Compound; Symmetry; System; measured; Functional; Remark; Result
Sr2PbSnO6(0 1 0) surface; P21/c; 8.8 Å slab; -; r2SCAN+rVV10; -; electron affinity (EA) 5.02 eV
Ca2AgGa6Sn; P-4m2; neutral vacancy on the calcium sublattice, 30-site supercell, all Δμ = 0 relative to the elemental phases; -; PBEsol; -; defect formation enthalpy ΔHf 2.42 eV
TiNi3Zn2(10-10) surface; P-3m1; 10.6 Å slab; -; r²SCAN; -; N(E) within ~0.2 eV of EF 0.669 states/eV per atom
ε-indium monoselenide; P-6m2; palladium incorporated on the selenium sublattice (site 1 of 2), 1 of 16 replaced; -; rVV10; -; substitutional energy 1.31 eV
alpha-titanium(10-11) surface; P63/mmc; 19.8 Å slab; Ti (P63/mmc): mean surface energy = 1.7 J/m²; WC; doubtful: it includes the strain energy of another functional's geometry; γ_surf 2.08 J m-2
BiSbAs2; R3m; sulfur incorporated on the arsenic sublattice (next to 3 Sb), 1 of 14 replaced; -; SCAN+rVV10; -; N(E) within ~0.4 eV of EF 0.273 states/eV per atom
Mg4PdAg2Si; C2/m; -; -; PBEsol; -; N(E) within ~0.4 eV of EF 0.292 states/eV per atom
Ge3Si(0 1 0) surface; Pmc21; 6.9 Å layer with hydrogen surface passivation; -; HSE06; -; electron affinity (EA) 3.12 eV
spinel CdIn2O4; Fd-3m; neutral Na interstitial, 28-atom cell; -; PBEsol; -; max. displacement of host atoms 1.326 Å
In2AlN3; P63mc; neutral Al-on-In antisite (site 1 of 2), 48-atom cell, from the pure elements; -; SCAN+rVV10; doubtful: it includes the strain energy of another functional's geometry; defect formation enthalpy ΔHf -3.13 eV
Y4P4TeSe3; Cm; -; -; PBEsol; -; formation energy -1.40 eV/atom
Ti3Mn5; Im-3m; -; -; PBEsol; -; "mass per unit volume 7.251 g/cm³; average nearest-neighbor distance 2.496 Å; unit-cell parameter a 5.765 Å; mean interatomic distance between manganese and its 8 nearest neighbouring atoms 2.496 Å"
Sr3PdCu(0 1 0) surface; P21/m; 8.3 Å slab; -; r2SCAN+rVV10; -; electron work function 2.69 eV
ZrTiTa2Si8; Amm2; neutral hydrogen interstitial, supercell size: 36 atoms; -; r²SCAN; -; max. displacement of host atoms 0.110 Å
La8Sb5Te; I-4; lead incorporated on the antimony sublattice (site 2 of 2), 1 of 10 replaced; -; r²SCAN; -; N(E) within ~0.4 eV of EF 0.919 states/eV per atom
indium bismuthide (InBi); P-6m2; (11-20) slab, 5.1 Å slab; -; MACE-MPA-0 (machine-learned potential); -; γ_surf 0.26 J m-2